DFT results

## orthorhombic Pb2PdUS5 (Cmc2_1, No. 36)
DFT-r2SCAN results
U-projected spin moment magnitude from a calculation with spin-orbit coupling: 1.12 Bohr magnetons

## monoclinic TiTa2Te4 (C2/m, No. 12)
DFT-r2SCAN results
Ti-projected spin moment magnitude from a calculation with spin-orbit coupling: 1.22 Bohr magnetons

## hexagonal Ti2PdPtAl2 (P-6m2, No. 187)
DFT-r2SCAN results
Ti-projected spin moment magnitude from a calculation with spin-orbit coupling: 0.44 Bohr magnetons

## rhombohedral PdV4Te8 (R-3m, No. 166)
r²SCAN+rVV10 results
Pd-projected spin moment magnitude from a calculation with spin-orbit coupling: 0.37 Bohr magnetons
Te-projected spin moment magnitude from a calculation with spin-orbit coupling: 0.09 Bohr magnetons
net μ_spin (SOC): 1.49 μB per formula unit